Simulation summary

Sc3Zr2Bi3 in P63/mcm; r²SCAN; bulk modulus 83 GPa
Hf2AuP in R-3m; r²SCAN; bulk modulus 142 GPa
V2NiRh3 in Cmmm; r²SCAN; bulk modulus 245 GPa
CaY4Rh5 in P4/mmm; r²SCAN; bulk modulus 103 GPa
Zn2CrTa2O8 in P-1; r2SCAN+U; bulk modulus 127 GPa
CuCoP2O7 in P1; r2SCAN+U; bulk modulus 96 GPa
Fe11O12 in P-1; r2SCAN+U; bulk modulus 172 GPa
Sr2ScRhO6 in Fm-3m; r²SCAN; bulk modulus 165 GPa
C27H18Br2 in C2; r2SCAN+rVV10; bulk modulus 10 GPa
Ni2SbSe2 in P63/mmc; r2SCAN+rVV10; bulk modulus 64 GPa
LaNi2PtB in Imma; r²SCAN; bulk modulus 139 GPa
Mg2Rh3In in P4/mmm; r²SCAN; bulk modulus 141 GPa